{"formula": "Nb3B2", "sg": "No. 127", "xc": "MACE-MPA-0 (machine-learned potential)", "mean atomic volume [Å³ per atom]": 12.8}